According to DD-RSH-CAM, the H_i defect in 1T-hafnium disulphide (space group P-3m1, #164) (remark: this method missed its lab check) has a highest stable charge state of 1 e and a lowest thermodynamically stable charge state of -1 e.
According to DD-RSH-CAM, the F_As defect in B3 aluminum arsenide has a highest stable charge state of 2 e.
According to HSE06, the Cr_i defect in zinc-blende ZnTe (remark: a lower state may be missing; a charge may not be stable; this method missed its lab check) has a highest stable charge state of 2 e.
According to DD-RSH-CAM, the Ru_Y defect in Al3N4Y (space group Cm, #8) (chemically ordered alloy) (remark: the carriers may be the host's own; a charge may not be stable) has a highest stable charge state of 3 e.